We ran PBE+D3(BJ) on an As-on-Se substitution in 1T-TiSe2 (5.56% As substitution) and found that its DOS within ~0.4 eV of EF is 0.334 states/eV per atom.